Computed values

| Formula | Case | Method | Remark | ΔEB(Zn 1s, initial state) with respect to the pristine-film Zn average [eV] | Defect-induced initial-state shift in the Zn 1s binding energy of the same atom [eV] |
|---|---|---|---|---|---|
| amorphous InGaZnO4 | Zn atom (bonded to 4 O; 3.38 Å from the defect) at an O vacancy holding two H (charge 0; as two H on metals; the missing O was bonded to 3 In and 1 Zn; nearest metals In at 2.1 Å, In at 2.3 Å, Zn at 2.3 Å, In at 2.4 Å and Zn at 2.9 Å) | r2SCAN | not checked against measurements; a learned potential made the glass; includes a lasting rearrangement of the glass; with the core hole its sign may differ | -0.54 | -0.03 |